ωB97M-V//ωB97X-D3(BJ) predicts that gaseous La(NH2)(OEt)2 (name: amidodiethoxolanthanum) has a La 6s weight in the excess-electron MO of the relaxed anion of 46 %, a La 5d weight in the excess-electron MO of the relaxed anion of 15 %, a proportion of the added electron's orbital lying outside the occupied shells of the free atoms at the optimized anion geometry of 37 % and an RMS orbital radius of the additional electron in the relaxed negative ion of 3.4 angstrom.